Calculated properties

When MoCoNi (Imm2, #44) is calculated with r²SCAN, the magnetic moment per atom is 0.00 μ_B/atom.
When Sr<sub>2</sub>RhO<sub>3</sub> (Immm, #71) is calculated with r²SCAN, the magnetic moment per atom is 0.00 μ_B/atom.
We ran r2SCAN+rVV10 on Cu<sub>2</sub>CdTe<sub>3</sub>O<sub>8</sub>Cl<sub>2</sub> (P2/c, #13) and found that its magnetic moment per atom is 0.00 μ_B/atom.
We ran r²SCAN on SrCa<sub>3</sub>U<sub>2</sub>N<sub>6</sub> (C2/m, #12) and found that its magnetic moment per atom is 0.00 μ_B/atom.
We ran r2SCAN+rVV10 on BaHgPaCl<sub>6</sub> (P-31c, #163) and found that its magnetic moment per atom is 0.11 μ_B/atom.
When Ti<sub>6</sub>Ir<sub>5</sub>Pd (C2/m, #12) is calculated with r²SCAN, the magnetic moment per atom is 0.00 μ_B/atom.
When TaMnRuAl (P4mm, #99) is calculated with r²SCAN, the magnetic moment per atom is 0.00 μ_B/atom.
We ran r2SCAN+rVV10 on K<sub>2</sub>U<sub>3</sub>SnS<sub>8</sub> (R3m, #160) and found that its magnetic moment per atom is 0.43 μ_B/atom.
When CaMnAgP (P4/nmm, #129) is calculated with r²SCAN, the magnetic moment per atom is 0.00 μ_B/atom.
We ran r2SCAN+U+rVV10 on Cs6Fe3Br14 (P1) and found that its magnetic moment per atom is 0.17 μ_B/atom.
When FrCuNiF<sub>6</sub> (Imma, #74) is calculated with r2SCAN+U, the magnetic moment per atom is 0.00 μ_B/atom.
We ran r2SCAN+rVV10 on Ba<sub>4</sub>SbP<sub>2</sub> (I-42d, #122) and found that its magnetic moment per atom is 0.08 μ_B/atom.
We ran r²SCAN on AgCr<sub>4</sub>SnSe<sub>8</sub> (F-43m, #216) and found that its magnetic moment per atom is 0.85 μ_B/atom.
When Sr<sub>3</sub>Ce<sub>2</sub>PuAs<sub>6</sub> (C2/m, #12) is calculated with r2SCAN+rVV10, the magnetic moment per atom is 0.00 μ_B/atom.
We ran r²SCAN on Na<sub>2</sub>Cr<sub>3</sub>NbSe<sub>8</sub> (P2/m, #10) and found that its magnetic moment per atom is 0.00 μ_B/atom.
When NiPdPt<sub>2</sub> (R-3m, #166) is calculated with r²SCAN, the magnetic moment per atom is 0.48 μ_B/atom.